Computed values

oxygen vacancy with an added hydrogen atom near the interface of amorphous SiO2 deposited on β-Ga2O3(-201), 1.0 Å into β-Ga2O3 from interface 1
functional: HISS
remark: one site in one model; the passivant doesn't stay bonded at the defect; a nearby site is lower; a lower state of another sort isn't counted; includes a wider rearrangement of the stack; its depth differs with its charge; the same calculation in HSE06 missed its lab check
(+3/+1) defect level above EV of β-Ga2O3: 3.10 eV

an O vacancy with added S near the interface of amorphous Al2O3 on β-Ga2O3(-201), 1.1 Å into the amorphous Al2O3 from interface 1
functional: HSE06
remark: one site in one model; a metastable level; the passivant doesn't stay bonded at the defect; includes a wider rearrangement of the stack; its depth differs with its charge; this method missed its lab check
(+6/+5) defect level above EV of β-Ga2O3: 2.74 eV